| formula | symmetry | case | measured | theory | computed maximum bandgap in the neighbourhood of the Fermi energy [eV] | computed electronic gap between occupied and empty levels [eV] |
|---|---|---|---|---|---|---|
| bixbyite lanthana | - | neutral O self-interstitial, periodic cell with 40 atoms | La2O3 (C-form, Ia-3): optical gap = 5.6 eV (film, onset of strong absorption, UV absorption edge) | DFT-PBEsol | 3.354 | 3.354 |
| TiHfPb2O6 | Pmm2 | neutral missing O atom (next to 1 Hf and 1 Ti), periodic cell with 40 atoms | - | DFT-HSE06 | 1.670 | 1.604 |